Simulation summary

r2SCAN+rVV10 with HSE06 band edges predicts that tetragonal Bi2O2Te(103) covered by cubic KMgF3(110) has a conduction band discontinuity ΔEc (positive if higher in KMgF3) of 4.14 eV.
r2SCAN+rVV10 shifted to the HSE06 gap predicts that K5AgBi2 (R-3m) has a 589 nm absorption coefficient due to k-conserving transitions of 22 per μm.
r2SCAN + spin-orbit coupling predicts that BaFe2As2 (I4/mmm) has a magnetic anisotropy energy density of 0.28 MJ/m³ and a magnetic anisotropy ΔE of 0.094 meV per magnetic atom.
r2SCAN+rVV10 predicts that P21212 Pd7Se4(110) on R-3m SrCN2(01-12) (remark: this method failed a lab check: work of separation) has an interfacial work of separation of 0.72 J m⁻².